{"compound": "Mn₂OsSi", "space_group": "Pmmm", "system": "+2.4% biaxial (100) strain at constant perpendicular cell length", "method": "DFT (LDA)", "remark": "doubtful", "N(E) within ~0.2 eV of E_F [states/eV per atom]": 0.639, "average electron speed at the Fermi level [10⁵ m/s]": 2.407, "spin polarization P close to the Fermi level [%]": 74.10, "maximum atom-resolved spin moment [μ_B]": 2.572}
{"compound": "Hf₃MoRu₂", "space_group": "P4/mmm", "method": "HSE12s", "remark": "doubtful", "N(E) within ~0.2 eV of E_F [states/eV per atom]": 0.572}
{"compound": "Zr₃NiO", "space_group": "Cmcm", "system": "+1.5% biaxial (010) strain at constant perpendicular cell length", "method": "DFT (PBEsol)", "N(E) within ~0.2 eV of E_F [states/eV per atom]": 0.682, "strain energy E_s [meV atom⁻¹]": 8.384, "direction-averaged in-plane stress σ_ip (positive for tension) [GPa]": 5.481}
{"compound": "NbMoSe3Te", "space_group": "P3m1", "method": "rVV10", "N(E) within ~0.2 eV of E_F [states/eV per atom]": 0.562}
{"compound": "Si3C2Ge", "space_group": "Imm2", "method": "PBEsol+D3", "N(E) within ~0.2 eV of E_F [states/eV per atom]": 0.133}
{"compound": "Pt₂B₃", "space_group": "P6₃/mmc", "method": "DFT (r2SCAN)", "N(E) within ~0.2 eV of E_F [states/eV per atom]": 0.268}
{"compound": "Mg₅PdAl", "space_group": "P4/mmm", "system": "fixed Mg₅PdIn cell", "method": "SG4", "N(E) within ~0.2 eV of E_F [states/eV per atom]": 0.344}
{"compound": "Ir₅Al₄Ge", "space_group": "P4/mmm", "system": "uniaxially strained by +1% along [110]", "method": "DFT (PBEsol)", "remark": "doubtful", "N(E) within ~0.2 eV of E_F [states/eV per atom]": 0.350}
{"compound": "tungsten (W)", "space_group": "P6/mmm", "method": "r2SCAN-L", "N(E) within ~0.2 eV of E_F [states/eV per atom]": 1.338, "average electron speed at the Fermi level [10⁵ m/s]": 3.424}
{"compound": "FeIr₄Ge₃", "space_group": "P4/mmm", "method": "DFT (r2SCAN)", "N(E) within ~0.2 eV of E_F [states/eV per atom]": 0.754, "spin polarization P close to the Fermi level [%]": -24.49, "maximum atom-resolved spin moment [μ_B]": 3.313}
{"compound": "Bi3GaO", "space_group": "Pm-3m", "method": "vdW-DF3-opt1", "N(E) within ~0.2 eV of E_F [states/eV per atom]": 0.925}
{"compound": "Ru₂Al₃", "space_group": "I4/mmm", "system": "under +2.25% shear between [100] and [001]", "method": "DFT (LDA)", "N(E) within ~0.2 eV of E_F [states/eV per atom]": 0.284}